Crystal; Space group; System; Theory; Average nearest-neighbor outward relaxation at the defect site [angstrom]; Largest displacement magnitude among host-lattice atoms [angstrom]
tetragonal GaB4P4Sb; #82; neutral point defect Sb_P, 30 atoms per supercell; r2SCAN; 0.210; 0.212